DFT results

CaTaGe [P4/nmm] by GGA-PBEsol -> mean atomic volume 21.4 Å³/atom
TiAuAl [F-43m] by HSE -> mean atomic volume 18.5 Å³/atom